formula & system & functional & remark & stable charge state across the Si$_{0.5}$Ge$_{0.5}$ band gap [e] \\
\hline
O vacancy near the interface of SiO$_2$ on Si$_{0.5}$Ge$_{0.5}$(001) at the in-plane lattice constant of Si & within a-SiO$_2$, 0.7 Å beyond interface 2, first shell of 2 Si & r²SCAN & one site in one model; shallow levels aren't counted & 0.00 \\